{"formula": "ZnGeN2", "sg": "P21/c", "case": "(010) surface plane, 6.4 Å film", "xc": "DFT-LDA", "ionisation energy [eV]": 6.12}
{"formula": "hexagonal Li3P", "case": "(10-10) surface plane, 14.6 Å film", "xc": "DFT (r2SCAN)", "ionisation energy [eV]": 3.88}